First-principles data

bare Ru(0001) versus amorphous Si3N4 with 4.3 NH2 and 4.3 NH per nm², initial uptake of tetrakis(dimethylamido)titanium after the inhibitor bis(dimethylamino)dimethylsilane (100 Pa; a layer with a one-molecule gap in each cell wherever it stays), under 10 Pa of precursor / transition-state theory on rev-vdW-DF2//r2SCAN+rVV10 (no better than guessing on published processes) (remark: this method missed its lab check on sticking probabilities; first steps on ideal surfaces, not a film's selectivity; one patch of a glass that a learned potential made; the slab has a lower form; this approach missed its lab check on selectivity; uptake on Ru(0001) may be too high) / log10 of the uptake selectivity for Ru(0001) over Si3N4 (ratio of rates) at 150 °C: -0.1 / log10 of the uptake selectivity for Ru(0001) over Si3N4 (ratio of rates) at 250 °C: -0.6 / log10 of the uptake selectivity for Ru(0001) over Si3N4 (ratio of rates) at 350 °C: -0.9